First-principles data

Task: estimate the r2SCAN+rVV10 on rev-vdW-DF2 geometries result for an ordered monolayer of the phosphonic acid C11H23O3P (R-PO(OH)2 → RPO3H* + H*, R = undec-10-enyl, H* on a surface anion) on clean wurtzite ZnO(101̄0) (1-molecule cell, 2.98 molecules/nm²) (remark: this kind of calculation missed its lab check; such changes were mostly too negative).
Answer: coating-induced work function change Δφ from the vacuum level shift under flat-band conditions -0.36 eV